Calculated properties

Task: estimate the r²SCAN result for the (010) surface of CsBr3 (Pnma) (13.1 Å film).
Answer: electron affinity 3.85 eV

Task: estimate the HSE result for a nanosheet of Cu₂CrSe₄.
Answer: electron affinity 4.45 eV

Task: estimate the GGA-PBEsol result for the (010) surface of In4PAs3 (Cm) (8.5 Å film).
Answer: electron affinity 4.06 eV

Q: What does HSE give for Cu₂ZnSiS₃Se (010) (Cm) (14.8 Å thick layer)?
A: The electron affinity is 3.69 eV.

Q: What does HSE give for neutral V_F (site 6 of 6) in a sheet of MnTa₂F₁₂ (supercell of 30 atoms)?
A: The electron affinity is 3.65 eV.

Q: What does HSE give for In₅PAsSb₃ (010) (Imm2) (6.7 Å thick layer)?
A: The electron affinity is 4.29 eV.

Task: estimate the HSE result for MgZn₂N₂ (11-20) (P-3m1) (9.9 Å thick layer).
Answer: electron affinity 3.43 eV

Task: estimate the optB86b-vdW result for Sn₅S₆ (010) (C2/m) (16.9 Å thick layer).
Answer: electron affinity 4.71 eV

Task: estimate the r²SCAN result for Rb₂H₂Te (010) (C2/c) (8.9 Å thick layer).
Answer: electron affinity 1.02 eV

Q: What does mTASK give for a nanosheet of Pt₂SSe₃?
A: The electron affinity is 3.94 eV.

Q: What does r²SCAN+SOC give for the (010) surface of CuBSSe (Cc) (3.6 Å film)?
A: The electron affinity is 3.78 eV.

Q: What does WC give for InAlSe₂ (100) (P-1) (4.9 Å thick layer)?
A: The electron affinity is 3.54 eV.

Task: estimate the LAK result for the (100) surface of RbCaSb (P4/nmm) (16.0 Å film).
Answer: electron affinity 2.22 eV

Q: What does GGA-PBEsol give for InAl₂P₂Sb (100) (Imm2) (12.3 Å thick layer)?
A: The electron affinity is 4.38 eV.

Q: What does r²SCAN+D3(BJ) give for a nanosheet of ZrTeS₄ (P2/m) (1L)?
A: The electron affinity is 4.75 eV.

Task: estimate the HSE result for R-niobia (010) (5.7 Å thick layer).
Answer: electron affinity 3.32 eV
Experiment gives Nb2O5 (phase not stated) an electron affinity of 4.33 eV.